* LaW/HfO2 stack: r2SCAN meta-GGA (remark: a learned potential made the glass; this method failed a lab check: effective work function on HfO₂) WF_eff 3.35 eV
* ReTc/SiO2 stack: r2SCAN meta-GGA (remark: a learned potential made the glass) WF_eff 4.15 eV, vacuum WF of the gate electrode with the dielectric removed 4.18 eV, work of separation W_sep without relaxation 1.37 J/m2
* Hf3Pb/Al2O3 stack: r2SCAN meta-GGA (remark: a learned potential made the glass; this method failed a lab check: effective work function on HfO₂) WF_eff 3.84 eV
* CaPd on amorphous HfO2: r2SCAN meta-GGA (remark: a learned potential made the glass; this method failed a lab check: effective work function on HfO₂) WF_eff 3.33 eV